compound  symmetry  system  functional  remark  result
CaZrO3 (calcium zirconium oxide)  R-3  (10-14) slab  r2SCAN+rVV10  -  surface energy σ 1.24 J/m2
zinc-doped GaAs with a dopant concentration of 10^18 cm⁻³, annealed at 350 °C after growth at 1000 °C, an anion share of 0 and a hydrogen partial pressure of 10^−3.5 bar  -  -  Ours   (r2SCAN)  in holes, at the solubility limit  base-10 logarithm of the doping limit per cm³ 20.14
CsPt2P2 (cesium platinum phosphide)  I4/mmm  (001) slab  r2SCAN+rVV10  -  surface energy σ 0.48 J/m2
YIr3B2 (yttrium iridium boride)  P6/mmm  -  r2SCAN+rVV10  -  net spin moment 0.00 μB/atom
cubic GaN, doped with 10^15 cm⁻³ Mg, grown at 1100 °C with anion share 1 and 10^0 bar of hydrogen, annealed at 1000 °C  -  -  VASP (PBEsol with hybrid band edges)  hydrogen from H2 or its compound with the anion, whichever gives it the lower chemical potential  thermal ionisation energy of the acceptor 0.127 eV
NaPTeO5  P-1  -  r²SCAN  -  crystallographic density D_x 4.09 g/cc; E_hull (compound itself excluded from the hull) -36 meV per atom; cohesive energy 4.55 eV/atom
BaPb(BO3)2  R-3  -  r2SCAN+rVV10  -  volume per atom 13.6 A^3/atom
InP: InP with 1 Mg, 1 P and 1 Zn added, and 2 In removed, in charge state −1, structure e94a65  -  -  Ours   (PBEsol)  -  energy relative to the initial configuration -1.65 eV